Simulation summary

r2SCAN+rVV10 run on HfS2Cl2 (C2/m) finished: exfoliation energy = 14.7 meV/Å², exfoliation energy = 55 meV/atom, layer ionisation energy = 6.40 eV
r2SCAN+rVV10 run on Ba₂SrPd (Immm) finished: exfoliation energy = 38.2 meV/Å², exfoliation energy = 268 meV/atom, layer states at Fermi level = 1.03 per eV per atom, layer work function = 2.22 eV, layer thickness between outermost nuclei = 4.23 Å
r2SCAN+rVV10 run on C₄H₆CdClN₃O₃S (P1̄) finished: exfoliation energy = 37.0 meV/Å², exfoliation energy = 72 meV/atom, layer ionisation energy = 7.35 eV, layer electron affinity = 2.96 eV
r2SCAN+rVV10 run on UH₈C₁₄O₆ (C2/m) finished: exfoliation energy = 13.0 meV/Å², exfoliation energy = 34 meV/atom, layer ionisation energy = 6.64 eV, layer electron affinity = 4.35 eV
r2SCAN+rVV10 run on PdTeSe₄ (C2/m) finished: exfoliation energy = 22.7 meV/Å², exfoliation energy = 94 meV/atom, exfoliation energy from a better stacking = 23.8 meV/Å², layer ionisation energy = 5.28 eV
r2SCAN+rVV10 run on C₁₆H₁₂MnN₂O₄ (P1̄) finished: exfoliation energy = 15.5 meV/Å², exfoliation energy = 20 meV/atom, layer ionisation energy = 3.83 eV, layer electron affinity = 2.69 eV